Calculated properties

We ran DFT-r2SCAN on trigonal Ba<sub>6</sub>NiAg [#163] and found that its elastic stiffness constant C<sub>11</sub> is 21.2 GPa, its elastic stiffness constant C<sub>12</sub> is 7.5 GPa, its elastic stiffness constant C<sub>13</sub> is 6.1 GPa, its elastic stiffness constant C<sub>33</sub> is 23.9 GPa, its elastic stiffness constant C<sub>44</sub> is 5.3 GPa and its elastic stiffness constant C<sub>15</sub> is -1.8 GPa.